According to DFT-HSE06, a V(Ga)-H(i) pair in CuAu-type In0.5Ga0.5As (ordered alloy, ground-state structure in each charge state) (remark: not checked against measurements) has a hydrostatic strain-induced shift in formation energy for charge state q = -1 at ΔV/V = -1.5%, with EF at the valence band maximum of -32 meV, a hydrostatic strain-induced shift in formation energy for charge state q = -1 at ΔV/V = +1.5%, with EF at the valence band maximum of 10 meV, an E_form(ε_biax = -2%) − E_form(ε_biax = 0), (001) plane, q = -1, EF = EV of -53 meV, an E_form(ε_biax = +2%) − E_form(ε_biax = 0), (001) plane, q = -1, EF = EV of -76 meV, a strain-induced shift in formation energy for the lowest-energy defect orientation, uniaxial stress along tetragonal [100], -1% strain, q = -1, EF = E_VBM of -51 meV and a strain-induced shift in formation energy for the lowest-energy defect orientation, uniaxial stress along tetragonal [100], +1% strain, q = -1, EF = E_VBM of -44 meV.